Calculated properties

Within r2SCAN+rVV10, the reaction O-[C4H12NSi]* + HfI4 → O-HfI3* + [C4H12NSi]I at a full inhibitor layer of bis(dimethylamino)dimethylsilane (bound by SiMe2(NMe2)2 + H* → SiC4H12N* + C2H7N; 1.7 per nm²) on OH-terminated amorphous HfO2 (6.7 OH nm⁻²) (simulation cell cross-section 1.19 nm²) (remark: an unconfirmed saddle; one patch of a glass that a learned potential made) is found to have a dTS(Si–I), reacting atoms of 2.84 Å, a dTS(Hf–O), reacting atoms of 1.97 Å, a dTS(Si–O), reacting atoms of 2.17 Å and a dTS(Hf–I), reacting atoms of 2.86 Å.